{"formula": "VN", "sg": "P-6m2", "case": "vacancy-mediated migration of Nb, on V's site, paired with a vacancy of V", "xc": "DFT-r2SCAN", "Q_Bader(Nb), lowest-energy state [e]": 1.87, "m_Nb, lowest-energy state [Bohr magnetons]": 0, "relaxation volume in the lowest-energy state [Å3]": 2.7, "minimum Nb-N distance in the ground state [Å]": 2.08}
{"formula": "one Nb atom on free-standing monolayer InSe with one Se vacancy in the upper face", "case": "where it lands from above", "xc": "r²SCAN+rVV10", "QTAIM charge of Nb [e]": 0.86, "m_Hirshfeld(Nb) [Bohr magnetons]": 1.03, "N↑ − N↓ [Bohr magnetons]": 1, "shortest niobium–selenium distance [Å]": 2.67, "shortest niobium–indium distance [Å]": 2.77}
{"formula": "niobium interstitial in amorphous Ti47N33O20", "case": "relaxed from the largest voids, mean over sites", "xc": "DFT-r2SCAN", "remark": "a learned potential made the glass", "Nb Bader charge in the transition state for the lowest-barrier migration hop [e]": 1.40, "Bader volume of Nb at the saddle point of the lowest-barrier hop [Å3]": 14.3, "on-site magnetic moment of niobium at the saddle point of the lowest-activation-energy hop [Bohr magnetons]": 0.1, "shortest interatomic distance to Nb at the saddle point of the minimum-barrier jump [Å]": 2.03}
{"formula": "TiSi2", "sg": "Cmcm", "case": "added Nb atom, having taken the site of one Ti, which it pushed off", "xc": "DFT-r2SCAN", "q_Bader(Nb) [e]": 0.95, "atomic magnetic moment of niobium [Bohr magnetons]": 0, "relaxation volume [Å3]": 33.1, "closest Nb-Si contact [Å]": 2.57, "closest Nb-Ti contact [Å]": 2.82}
{"formula": "isolated Nb atom on free-standing monolayer h-BN with a 55-77 Stone-Wales defect", "case": "where it lands from below", "xc": "r²SCAN+rVV10", "remark": "the atom heals the defect", "QTAIM charge of Nb [e]": 0.69, "m_Hirshfeld(Nb) [Bohr magnetons]": 2.66, "N↑ − N↓ [Bohr magnetons]": 3, "shortest niobium–nitrogen distance [Å]": 2.22, "shortest niobium–boron distance [Å]": 2.27}
{"formula": "TaC", "sg": "Fm-3m", "case": "Nb on Ta's site", "xc": "DFT-r2SCAN", "q_Bader(Nb) [e]": 1.81, "atomic magnetic moment of niobium [Bohr magnetons]": 0, "relaxation volume [Å3]": 0.3, "closest Nb-C contact [Å]": 2.25}